Within PET-OMat-S (machine-learned potential), Au₄PdSr (No. 187) is found to have a shear modulus (Hill average) of 31.72 GPa, a Young's modulus (Hill average) of 85.59 GPa, an elastic constant C11 of 129.3 GPa, an elastic constant C12 of 68.25 GPa, an elastic constant C13 of 74.05 GPa and an elastic constant C33 of 167.7 GPa. RuScK₂O₆ (No. 225) was studied in PET-OMAD-S (machine-learned potential), where its shear modulus (Hill average) equals 80.17 GPa, its Young's modulus (Hill average) equals 201.6 GPa, its elastic constant C11 equals 288.0 GPa, its elastic constant C12 equals 63.43 GPa, its elastic constant C44 equals 63.82 GPa and its Poisson's ratio (Hill average) equals 0.257.